DFT results

According to PBEsol, trigonal Mg2BeCd3Te6 in P3m1 has a calculated band gap of 1.11 eV.